First-principles data

crystal & functional & remark & thermodynamic threshold (T = 0 K) [eV] \\
\hline
the gas-phase ion-pair formation e⁻ + AlCl(SMe) → Al(SMe)⁺ + Cl⁻ + e⁻ & ωB97M-V//ωB97X-D3(BJ) & not checked against measurements & 7.86 \\
the gas-phase dissociative ionization e⁻ + RuI2(CO)3 → RuI(CO)3 + I⁺ + 2 e⁻ & r²SCAN-D4//ωB97X-D3(BJ) & not checked against measurements; includes a large, rough spin-orbit shift & 12.44 \\